First-principles data

Task: estimate the DFT (r2SCAN) result for BaAg₉In₂ [R3̄m].
Answer: shortest Ag–Ag distance 2.74 Å, closest Ag–In contact distance 3.21 Å and closest Ba–Ag contact distance 3.29 Å

Q: What does DFT (r2SCAN) give for Mg₆InGa₂ [Immm]?
A: The CIELAB lightness L* is 90, the color coordinate a* is 0.00, the CIELAB b* is -2 and the C* (CIELAB color) is 2.

Task: estimate the DFT (r2SCAN) result for AlGe [Cm].
Answer: σ_abs/V for a small spherical nanoparticle in water at λ = 400–700 nm 7.2 μm²/μm³ and σ_abs/V for a small spherical nanoparticle in water at λ = 700–1350 nm 3.2 μm²/μm³

Q: What does DFT (r2SCAN) give for Er2ZnS4 [Pnma]?
A: The hole mass along the a-axis is 0.56 m0, the b-axis hole mass mh,b is 0.98 m0 and the effective hole mass along the crystallographic c axis is 1.1 m0.

Task: estimate the r2SCAN+U result for K₂Co₃O₆ [C2].
Answer: electron density-of-states effective mass 20 m0, conduction-band effective DOS at 300 K 2.2e+21 per cm³, energy separation to the next conduction band of the same spin 0.06 eV, hole effective mass 6.5 m0, hole density-of-states effective mass 8.8 m0 and valence-band effective DOS at 300 K 6.5e+20 per cm³

Task: estimate the DFT (r2SCAN) result for ZrIrGe [Pnma].
Answer: Fermi-level density of states g(EF) in the presence of SOC 0.58 per eV per atom

Task: estimate the DFT (r2SCAN) result for SrInGa [Imm2].
Answer: cell volume per atom 26.7 Å^3/atom

Task: estimate the DFT (r2SCAN) result for Cs₂TeF₇ [C2/c].
Answer: cell volume per atom 19.2 Å^3/atom

Task: estimate the DFT (r2SCAN) result for NaLaScSbO6 [Pc].
Answer: Vzz at the Na nucleus -0.68 ×10²¹ V/m², η of the EFG at Na 0.43, abs(CQ) for Na 1.72 MHz, frequency of the uppermost Na NQR line 0.885 MHz, Vzz at the La nucleus -11.3 ×10²¹ V/m² and η of the EFG at La 0.43

Q: What does hybrid DFT (HSE06) give for Ba₂EuV₂O₈ [R3̄m]?
A: The calculated smallest valence-to-conduction band separation at the same k-point is 1.92 eV.

Task: estimate the DFT (r2SCAN) result for LaMnGa₆ [P4/mmm].
Answer: lanthanum 5d density of states at the Fermi energy per eV per lanthanum atom 0.27, lanthanum 4f density of states at the Fermi energy per eV per lanthanum atom 0.15, manganese 3d density of states at the Fermi energy per eV per manganese atom 0.47, gallium 4s density of states at the Fermi energy per eV per gallium atom 0.049 and gallium 4p density of states at the Fermi energy per eV per gallium atom 0.20

Q: What does DFT (r2SCAN) give for TbB2 [P6/mmm]?
A: The mean Bader charge on terbium atoms is 1.51 e and the mean Bader charge on boron atoms is -0.76 e.

Q: What does DFT (r2SCAN) give for CuMg₇O₈ [P4/mmm]?
A: The magnetic polarization J is 0.078 T and the spin polarization at the Fermi level is -83 %.

Q: What does DFT (r2SCAN) give for Rb₂PbPdF₆ [Fm3̄m]?
A: The ΔHf is -2.38 eV/atom.

Q: What does DFT (r2SCAN) give for Ni₂RhPt₈ [P1̄]?
A: The Ni magnetic moment is 1.14 μ_B and the Rh magnetic moment is 0.86 μ_B.

Task: estimate the DFT (r2SCAN) result for CrNi₂Cu [P4/mmm].
Answer: Vzz at the Cr nucleus -0.87 ×10²¹ V/m², η of the EFG at Cr 0.00, abs(CQ) for Cr 3.15 MHz, frequency of the uppermost Cr NQR line 1.58 MHz, Vzz at the Ni nucleus 1.04 ×10²¹ V/m² and η of the EFG at Ni 0.00